First-principles data

Within PBE, WNbTe4 (Cm) (remark: doubtful: it includes the strain energy of another functional's geometry) is found to have a ΔE_f of -0.20 eV atom⁻¹.
Within PBE, TiVCN (P4/mmm) is found to have an atomic volume of 9.4 Å³/atom.
Mg14SiPb (Amm2) was studied in PBE, where its density equals 2.639 g cm⁻³, its nearest-neighbor distance averaged over all atoms equals 3.083 Å, its unit cell dimension a equals 10.12 Å, its unit cell dimension b equals 6.595 Å, its c lattice constant equals 10.85 Å and its ⟨d⟩ from the Pb site to its 12 NNs equals 3.181 Å.
SrAg4PbO4 (C2) was studied in PBE, where its unit cell dimension a equals 8.927 Å, its unit cell dimension b equals 8.990 Å, its c lattice constant equals 6.412 Å, its density equals 6.870 g cm⁻³, its nearest-neighbor distance averaged over all atoms equals 2.139 Å and its conventional unit cell angle β equals 132.1 degrees.